Calculations on an O atom (bonded to 2 In, 1 Ga and 1 Zn; 2.91 Å from the defect) at an O vacancy (charge 0; the missing O was bonded to 1 In and 3 Zn; nearest metals Zn at 1.7 Å, Zn at 1.9 Å, In at 2.0 Å, Zn at 2.5 Å and Ga at 3.5 Å) in InGaZnO4 with an amorphous structure with LAK on r2SCAN geometries (remark: such values missed their lab check; a learned potential made the glass; it may ionize in a larger cell) yield a quadrupole coupling C_Q of ¹⁷O of -3.37 MHz.